Computed values

ZnCdMg₂S₂O₂ (No. 6), N-on-O substitution (next to 2 Mg), 25% N substitution / WC / total magnetic moment per cell 1 μB / maximum site-projected spin moment 0.238 μB